Formula  Case  Functional  Remark  Result
solid In(C4H10NO)(Me)2 (C4H10NO has SMILES CNCCC[O-])  molecular crystal, space group P21, 2 formula units per primitive cell, hypothetical packing copied from the Ga analogue  r2SCAN-D4//rev-vdW-DF2  the same calculation in rev-vdW-DF2 missed its lab check on differences between like compounds; the real compound may be bridged, and far less volatile  static sublimation energy without vibrational contributions 118.4 kJ mol⁻¹; enthalpy of sublimation at 298 K 112.1 kJ mol⁻¹; dispersion component (D4) of the static energy of sublimation 43.9 kJ mol⁻¹
NiCl2(10-14)  reaction Ni* + 2 Cl* + 2 Hdmae(g) → Ni vacancy + Ni(dmae)2(g) + 2 HCl(g) (dmae = 2-dimethylaminoethoxide) at a top Ni atom (originally bonded to 5 Cl), 1.44 nm² cell  rev-vdW-DF2//r2SCAN+rVV10  r2SCAN+rVV10 missed its lab check on which materials etch; another spin state is close in energy  overall energy of reaction per atom etched 2.12 eV
Si dangling bond with three Si back-bonds near the SiO2/Si0.75Ge0.25(001) interface, the Si0.75Ge0.25 strained to Si  0.8 Å into the Si0.75Ge0.25 from interface 2, total charge 0, reaction: Si-F + H2O → Si-OH + HF  HISS + transition-state theory with a kT/h prefactor  one path at one site in one model; may include a change elsewhere in the stack; not checked against measurements  base-10 logarithm of the zero-point-corrected forward rate in s⁻¹ at 125 °C 4.2; base-10 logarithm of the zero-point-corrected forward rate in s⁻¹ at 400 °C 8.0; decadic logarithm of the ZPVE-corrected rate constant of the reverse reaction in s⁻¹ at 125 °C 7.5; decadic logarithm of the ZPVE-corrected rate constant of the reverse reaction in s⁻¹ at 400 °C 9.9
amorphous oxide with a metal composition of In:Ga:Zn = 5:1:6  Zn atom (bonded to 5 O; to 4 O without the defect; 2.28 Å from the defect) at interstitial H (charge +1; as a hydroxyl; nearest metals Zn at 2.3 Å, In at 2.4 Å, In at 2.5 Å, Zn at 2.6 Å and In at 3.0 Å)  HSE06 on r2SCAN geometries  such values missed their lab check; a learned potential made the glass  zinc-67 quadrupolar coupling C_Q 22.1 MHz